First-principles data

LAK with a full core hole on r²SCAN geometries predicts that an O atom (neighbours Ga at 1.84 Å (which has 4 O), In at 2.10 Å (5 O), In at 2.18 Å (6 O)) in amorphous In-Ga-Zn oxide (In:Ga:Zn = 2:3:1) (defect-free, quenched sample 8, 1 eV broadening, energy scale calibrated to ZnO's measured peak) (remark: not checked against measurements; a learned potential made the glass) has an O K-edge absorption intensity at the top of peak 1 of 4 (as a cross section) of 1.21 Mb, a σ_peak (O K-edge, 2nd of 4 peaks) of 0.60 Mb, an O K-edge absorption cross section at the 3rd of 4 peaks of 0.70 Mb and an O K-edge absorption cross section at the 4th of 4 peaks of 0.44 Mb.
r2SCAN meta-GGA predicts that interstitial Ag in zinc-blende GaAs (space group F-43m) (charge +1, atom: As with 4 Ga at 2.46 to 2.54 Å and 1 Ag at 2.88 Å, 2.9 Å from the defect) has a ground-state q_Bader(As) of -0.67 e and a Δq_Bader(As) relative to the pristine bulk of 0.00 e.
r2SCAN meta-GGA gives an O atom (bonded to 3 In and 1 Ga; 3.09 Å from the defect) (the higher in coupling of 2 such) at interstitial H (charge +1; as a hydroxyl; nearest metals Ga at 2.4 Å, In at 2.6 Å, Ga at 2.7 Å, Ga at 3.1 Å and Ga at 3.2 Å) in In-Ga-Zn oxide (amorphous, 3:2:1 metal atomic ratio) (remark: such values missed their lab check; a learned potential made the glass; includes a lasting rearrangement of the glass) a ¹⁷O NMR quadrupolar coupling parameter C_Q of 3.57 MHz and an asymmetry parameter η of the electric field gradient tensor of 0.38.
r²SCAN on HSE06 geometries predicts that a Sn(Hf)-W(Hf) pair in baddeleyite-type HfO2 (charge -2, spin 1, about C1 symmetry, nucleus: W with 7 O at 1.97 to 2.21 Å, part of the defect and with the most spin) (remark: transition-metal guests' couplings missed their lab check; the orbital term is left out, and may be large; the isotropic part lacks core polarization; in a test radical the isotropic part was over 25% off the all-electron value) has a dipolar hyperfine constant T(¹⁸³W) (A∥ = A_iso + 2T) of -8.40 MHz.
HSE06 on r²SCAN geometries gives an O atom (bonded to 3 In and 1 Zn; 3.51 Å from the defect) (the lower in coupling of 2 such) at an O vacancy holding one H (charge -1; as H on metal; the missing O was bonded to 3 In; nearest metals In at 1.8 Å, In at 2.1 Å, In at 2.7 Å, In at 3.5 Å and In at 3.6 Å) in non-crystalline In-Zn oxide of metal composition In:Zn = 2:1 (remark: such values missed their lab check; a learned potential made the glass; it may ionize in a larger cell; metals trap two of the electrons, and in HSE06 such forms are almost never as stable as charge +1) a ¹⁷O NMR quadrupolar coupling parameter C_Q of 1.76 MHz.
LAK on r²SCAN geometries gives a Zn atom (bonded to 4 O; 3.61 Å from the defect) at interstitial H (charge -1; as H on metal; nearest metals In at 1.9 Å, In at 1.9 Å, In at 3.2 Å, In at 3.2 Å and In at 3.5 Å) in non-crystalline In-Zn oxide of metal composition In:Zn = 5:1 (remark: such values missed their lab check; a learned potential made the glass; usually not the lowest form at this charge; includes a lasting rearrangement of the glass; the sign means little, as η is near 1) a ⁶⁷Zn C_Q of -17.0 MHz.
r²SCAN+rVV10 gives the band of the symmetric C-H stretch of CH3 bonded to Ga (2 modes per cell) at the reacting site after the step O-SiMe3* + GaMe3 → O-GaMe2* + SiMe4 (earlier: SiMe3(NMe2) binds at O-H and loses NMe2 as HNMe2) on α-cristobalite SiO2(101) surface with 4.9 single silanol groups per nm² (1.6 nm² cell) (remark: the product may have lower forms) a ⟨d⟩ of the stretching bonds of 1.093 Å and a bond-parallel Cartesian force constant k_∥ between the two bonded atoms of 30.5 eV/Å².
DD-RSH-CAM gives the As(Ge) defect in ordered Ge0.25Si0.75 (space group P-4m2) (an ordered alloy) (remark: a less sure level; may be too deep; this method missed its lab check) an E_c − ε(+/0) of 0.14 eV.
r²SCAN+rVV10 gives SiMe4 adsorbed on bare Pt(111) (coverage 0.94 per nm², intact) a net charge of the adsorbed species by Bader partitioning of 0.05 e and a work function shift upon adsorption of -0.55 eV.
HSE06 hybrid DFT predicts that an O atom (bonded to 2 Si at 1.61 Å with an angle of 149°; 4.4 Å from the defect's centre; 3.8 Å into the amorphous SiO2 from the interface) at a Si dangling bond (backed by two N and one O) with added O (charge -1; 0.1 Å into the amorphous Si3N4 from the interface) in a stack of SiO2/Si3N4 (remark: one small model of the interface; a lower structure may be missing) has a ground-state intrinsic atomic orbital charge q_IAO of O of -0.92 e.
DD-r²SCAN predicts that a Sc(Mg)-V(O) pair in periclase (MgO) (in its lowest form at each charge) (remark: the supercell may bias an open shell's anisotropy; not checked against measurements) has a (dE_f/dε_∥)_min over orientations, (001) biaxial strain, tension positive, q = 0 of -151 meV/%, a maximum dE_f/dε over defect orientations for biaxial tensile strain in the (001) plane, charge state 0 of -78 meV/%, a strain derivative of the defect formation energy for uniaxial stress along [110] (tensile strain positive), charge state 0, minimum over defect orientations of -71 meV/% and a strain sensitivity of the defect formation energy under [110] uniaxial tensile stress, signed maximum over orientations (q = 0) of -37 meV/%.
r2SCAN meta-GGA gives an O atom (bonded to 3 In and 1 Zn; 2.81 Å from the defect) at an O vacancy (charge +2; the missing O was bonded to 2 In and 1 Ga; nearest metals Ga at 2.2 Å, In at 2.3 Å, In at 2.4 Å, Zn at 3.0 Å and In at 3.0 Å) in In-Ga-Zn oxide (amorphous, 4:1:1 metal atomic ratio) (remark: not checked against measurements; a learned potential made the glass; includes a lasting rearrangement of the glass; without the cell's charged background, about 0.2 eV higher per unit of positive charge; with the core hole its sign may differ) an initial-state chemical shift of the O 1s binding energy from its mean in the defect-free film of 0.09 eV and an initial-state O 1s core-level shift (CLS) from the same atom's binding energy in the pristine structure of 0.20 eV.
RPBE gives a single Fe adatom on the Ti(0001) surface (unreacted with the surface) (remark: the same calculation in r2SCAN+rVV10 missed its lab check; the slab's magnetism may be an artefact) a −E_ads, relative to the free atom (positive for stable adsorption) of 3.86 eV.
optB88-vdW//rev-vdW-DF2 gives Cu(P(CH3)3)Cp adsorbed on Al-terminated θ-CuAl2(001) precovered with 21.9 Cu per nm² (1.83 nm² cell) (remark: the same calculation in rev-vdW-DF2 missed its lab check on clean surfaces; the layer has a lower arrangement that the search missed; the layer is metastable) a formation energy (against Cu(P(CH3)3)Cp(g)) of -2.75 eV and an E_ads − E_ads(clean surface), positive if weaker of -0.82 eV.
PBEsol on HSE06 geometries gives an O vacancy (charge 0; 4.3 Å into the amorphous SiO2 from the interface at the C face (000-1) of 4H-SiC; nearest its centre are Si at 1.3 Å, Si at 1.3 Å and O at 2.3 Å) in a stack of SiO2/4H-SiC (polar faces) (remark: atoms' shifts narrowly missed their lab check; one small model of the interface) a defect-induced Si 2p XPS binding energy shift in the initial-state approximation for the one atom of the lower-valued of 2 types located 1.3 Å from the center of the defect of -0.11 eV, an initial-state contribution to the defect-induced Si 2p binding-energy shift ΔE_B of an individual atom 1.3 Å from the defect center (algebraically higher of 2 distinct shifts at that distance) of -0.04 eV, an initial-state O 1s XPS shift produced by the defect at a single atomic site 2.3 Å from its center of 0.03 eV, a defect-induced O 1s XPS binding energy shift in the initial-state approximation for the one atom of the lower-valued of 2 types located 2.4 Å from the center of the defect of -0.04 eV, an initial-state contribution to the defect-induced O 1s binding-energy shift ΔE_B of an individual atom 2.4 Å from the defect center (algebraically higher of 2 distinct shifts at that distance) of 0.05 eV and an initial-state O 1s XPS shift produced by the defect at a single atomic site 2.5 Å from its center of 0.00 eV.
r²SCAN+rVV10 gives a near-interface V_O–H defect in an a-Al2O3/ML MoS2 stack (1.5 Å into the amorphous Al2O3 from interface 1) (remark: one site in one model; includes a wider rearrangement of the stack; a lower structure may be missing; the passivant doesn't stay bonded at the defect; an unsure charge correction; its depth differs with its charge; not checked against measurements) a binding energy (positive if bound) relative to interstitial H 6.5 Å into the amorphous Al2O3 (Fermi level at the VBM of monolayer MoS2) of 0.07 eV and a binding energy (positive if bound) relative to interstitial H 6.5 Å into the amorphous Al2O3 (Fermi level at mid-gap of monolayer MoS2) of 0.07 eV.
r2SCAN meta-GGA predicts that an O atom (bonded to 2 In and 1 Ga at 1.85 to 2.09 Å) in non-crystalline In-Ga oxide of metal composition In:Ga = 2:1 (defect-free, quenched sample 8) (remark: such values missed their lab check; a learned potential made the glass) has a ¹⁷O NMR quadrupolar coupling parameter C_Q of 5.34 MHz and an asymmetry parameter η of the electric field gradient tensor of 0.10.
PBEsol ΔSCF on r²SCAN+rVV10 geometries gives an N atom (in a molecule with no bond to the surface; bonded to H, C and Si; accepting an H bond from O) of intact adsorbed SiH2(NHtBu)2 on hydroxylated α-Al2O3(0001) surface with 15.3 bridging OH groups per nm² (coverage 0.73 per nm²) (remark: not checked against measurements) a core-level N 1s binding-energy shift (relative to N bonded to H, C and Si in gaseous SiH2(NHtBu)2) of -0.71 eV.
DFT-LDA predicts that BaTiO3 perovskite with 1 W on Ti sites and 1 barium vacancy per 8 f.u. (lowest arrangement found, stress-free, space group R3m, pseudocubic axes a ≤ b ≤ c) (remark: not checked against measurements; includes local shifts around the defects) has an average polar displacement of Ti along a of 0.079 Å, an average polar displacement of Ti along b of 0.079 Å and an average polar displacement of Ti along c of 0.079 Å.
rev-vdW-DF2 predicts that CH2CH2I on the (111) surface of rhodium precovered with 9.9 CO species per nm² (1.01 nm² cell) has a net charge of the adsorbed species by Bader analysis of 0.42 e, an adsorbate-induced work function change of -0.95 eV and a highest adsorbate normal-mode frequency (harmonic approximation) of 3182 1/cm.
r2SCAN meta-GGA gives the Ni(La) defect in A-La2O3 (net spin 1 μB at charge -2 and 0 μB at charge -3) (remark: it has rearranged away from the named sites; the carrier changes its orbital on the way; the host also self-traps holes; such barriers missed their lab check, and real ones can be far lower) a Marcus barrier for hole capture in charge state -3 of 0.95 eV.
ωB97M-V/SMD//B3LYP-D4 predicts that the transition state in the aqueous cleavage of the B-O bond of [BF3-OSiH3]⁻ (a cluster model of borosilicate glass) by water (helped by H3PO4) (3 further explicit waters, etchant at 1 mol/L, direct path with no adduct; at this point: B-O forms, B-O breaks and H transfer) has a B-O WBO (bond to leaving group) of 0.11, an IAO charge on the central B atom of 1.14 e, an IAO charge on the leaving O of -0.90 e and a B-O WBO (bond being formed) of 0.12.
r²SCAN+rVV10 predicts that O3 adsorbed on bare tetragonal SrTiO3(001) with SrO termination (coverage 0.83 per nm², intact) (remark: the real surface's reconstruction is left out; at best metastable, as a reacted form is lower in r2SCAN+rVV10) has a shortest bond from adsorbate O to surface Sr of 2.67 Å and a largest adsorption-induced change in O-O bond length of 0.086 Å.
r2SCAN meta-GGA gives Pd2Al3 (space group P-3m1) (D513 structure, in shear on (11-20) along [0001], other stresses relaxed) (remark: the indices depend on the axes' setting, which may be turned 180° about c from the usual one) a lowest phonon frequency at 17.5% shear strain (small-supercell wavevectors, translational modes excluded, negative if imaginary) of 1.74 THz.
harmonic transition-state theory on rev-vdW-DF2 predicts that the reaction Zr(CH3C(CH2)CH3)CpCl2* → ZrCpCl2* + CH3C(CH2)CH3* on Al-terminated D023-ZrAl3(110) (remark: this method missed its lab check on barriers; a bond is so stretched that an adsorbate may be little more than its pieces) has a decadic logarithm of the forward rate coefficient in s⁻¹ at 200 °C of 10.0, a decadic logarithm of the forward rate coefficient in s⁻¹ at 300 °C of 10.5 and a decadic logarithm of the forward rate coefficient in s⁻¹ at 400 °C of 10.9.
RPBE on rescaled r²SCAN geometries predicts that a freestanding 1.28 nm (0001) film of WC (space group P-6m2) (9 atomic layers, both faces W-terminated, with 6.8 H atoms/nm² adsorbed in an ordered layer on the top face) (remark: this method missed its lab check on elements' work functions) has a work function Φ averaged over both faces of 4.50 eV.
PBEsol ΔSCF on r²SCAN geometries predicts that Zn on Cu's site next to a vacancy of O in Cu2O (space group Pn-3m) (charge +1, atom: Cu with 1 O at 1.93 Å, 2 Cu at 2.42 to 2.43 Å and 1 Zn at 2.48 Å, 1.5 Å from the defect) (remark: such values missed their lab check, which had only other elements) has a Cu 2p core-electron binding energy shift (ΔCEBE) relative to the pristine lattice of 0.71 eV.
r²SCAN+rVV10 gives an F atom (bonded to Ta of the surface; one of 4 alike) of reacted SF4 (split into S (on Ta) and 4 × F (on Ta)) on clean (100) facet of the cubic polymorph of TaN (distorted structure) (coverage 0.65 per nm²) (remark: the thin slab distorts; the surface is metastable, as it has a lower form; other products may be lower) an adsorbate–surface F–Ta bond length of 1.89 Å and a z − z(top heavy atom of the adsorbate-free surface) of 1.4 Å.
r²SCAN+rVV10 predicts that oxygen-doped 2H-MoSe2 (P63/mmc) at a doping level of 6.7×10²⁰ atoms/cm³ (2.08% Se-site substitution) (bulk layered crystal, periodic array of neutral dopants, at the undoped r2SCAN+rVV10 lattice, site symmetry 3m) (remark: not checked against measurements) has an average distance from O to its nearest neighbors of 2.066 Å, a displacement of the O atom from its ideal lattice site of 0.68 Å and an avg. NN bond length of the replaced host atom (undoped) of 2.530 Å.
PBEsol on r²SCAN+rVV10 geometries gives a free-standing rutile (P42/mnm) SnO2(110) slab with 6 cation layers (2×1 cell, bare, doped with 1 Ge for Sn per 43 Å² cell, dopants in the outermost cation layer) (remark: the same calculation in r2SCAN+rVV10 missed its lab check) a segregation energy of Ge from the film's middle, negative if favorable of -0.132 eV per Ge.
rev-vdW-DF2 gives CH3CHOH on the (0001) surface of ruthenium precovered with 9.8 CO species per nm² (1.02 nm² cell) (remark: this method missed its lab check on clean surfaces; includes a transfer of charge that depends on the cell, and is probably overstated) a formation energy w.r.t. CH4(g) + H2O(g) + H2(g) of 1.33 eV.
r2SCAN meta-GGA gives a Pt(Si)-S(Si) pair in diamond cubic Si (charge -2) (remark: such values missed their lab check; one k-point can split like atoms by about 0.3 eV; the frozen core may make Si's shifts 10 to 20% too large) a Si 2p core-electron binding energy shift ΔCEBE referenced to defect-free bulk (initial-state model, mean of 2 atoms at a distance of 3.7 Å from the defect centre) of -0.35 eV, an initial-state Si 2p core-level shift ΔE_B with respect to the perfect crystal for the atom at 3.8 Å from the defect centre of -0.65 eV, a silicon 2p initial-state core-level shift (CLS) in binding energy with respect to the pristine crystal, for the one atom with the lower value among 2 inequivalent types 3.9 Å from the center of the defect of -0.55 eV, an initial-state Si 2p core-level shift (CLS, binding-energy scale) from pristine bulk for one atom in the shell 3.9 Å from the defect center, higher in value of the shell's 2 site classes of -0.29 eV, a Si 2p core-electron binding energy shift ΔCEBE referenced to defect-free bulk (initial-state model, mean of 2 atoms at a distance of 4.2 Å from the defect centre) of -0.70 eV and an initial-state Si 2p core-level shift ΔE_B with respect to the perfect crystal for the atom at 4.3 Å from the defect centre of -0.71 eV.